{"formula": "Na2TaNbO6 (sodium tantalum niobium oxide)", "sg": "R3, no. 146", "xc": "RS-DDH", "computed minimum direct energy gap [eV]": 4.718}
{"formula": "C2H8MgN2O4Se2", "sg": "P2_1/c, no. 14", "case": "at a pressure of 8 GPa", "xc": "r²SCAN+D3(BJ)", "electron effective mass [m₀]": 1.10}
{"formula": "Fr2PdH4 (francium palladium hydride)", "sg": "I4/mmm, no. 139", "xc": "r²SCAN+rVV10", "computed bandgap [eV]": 2.42}
{"formula": "ordered Ta0.5Nb0.5Zn3", "sg": "P4/mmm, no. 123", "xc": "r2SCAN", "mean atomic volume [Å3/atom]": 14.8}